Calculated properties

compound; symmetry; functional; result
CdS4TeZn4; R3m; PBEsol+D3(BJ); enthalpy of formation -0.62 eV per atom
AgRhRu2; P3m1; PET-OMat-S (machine-learned potential); "shear modulus (VRH average) 91.06 GPa; Young's modulus (Voigt–Reuss–Hill average) 236.1 GPa; single-crystal elastic constant C11 374.0 GPa; single-crystal elastic constant C12 135.9 GPa; single-crystal elastic constant C13 102.1 GPa; single-crystal elastic constant C33 322.6 GPa"